r2SCAN with HSE06 band edges gives a Cl_O center in InNbO4 (No. 12) (4i site, fractional coordinates 0.13, 0, 0.99, growth regime where this defect forms most readily) (remark: further charges may be stable) a defect formation energy with E_F halfway between the VBM and CBM of 0.40 eV.
r2SCAN with HSE06 band edges gives a Mg_In center in Ba3In2O6 (No. 139) (Δμ at the growth limit of lowest defect ΔH_f) a defect formation energy with E_F halfway between the VBM and CBM of 0.63 eV.
r2SCAN with HSE06 band edges predicts that an Al_Ti center in rhombohedral BaTiO3 (Δμ at the growth limit of lowest defect ΔH_f) has a defect formation energy with E_F halfway between the VBM and CBM of 0.54 eV.
r2SCAN with HSE06 band edges predicts that a Cl_O center in CaBi2O4 (No. 12) (4i site, fractional coordinates 0.37, 0, 0.04, growth regime where this defect forms most readily) (remark: further charges may be stable) has a defect formation energy with E_F halfway between the VBM and CBM of 0.62 eV.
r2SCAN with HSE06 band edges predicts that a Mn_Cu center in roquesite (CuInS2) (Δμ at the growth limit of lowest defect ΔH_f) (remark: further charges may be stable) has a defect formation energy with E_F halfway between the VBM and CBM of 0.04 eV.
r2SCAN with HSE06 band edges predicts that a Ti_Nb center in foordite (SnNb2O6) (Δμ at the growth limit of lowest defect ΔH_f) (remark: further charges may be stable) has a defect formation energy with E_F halfway between the VBM and CBM of 0.55 eV.
r2SCAN with HSE06 band edges gives a Nb_i center in CuNb13O33 (No. 12) (Δμ at the growth limit of lowest defect ΔH_f) (remark: further charges may be stable; By its imaginary polar vibration the perfect crystal would distort at 0 K, and these numbers are for the undistorted form) a defect formation energy with E_F halfway between the VBM and CBM of 1.26 eV.
r2SCAN with HSE06 band edges gives Zn on Al's site in ZnAl2O4 spinel (Fd-3m) (in the growth that favours it most) (remark: further charges may be stable) a defect formation energy with E_F halfway between the VBM and CBM of 0.27 eV.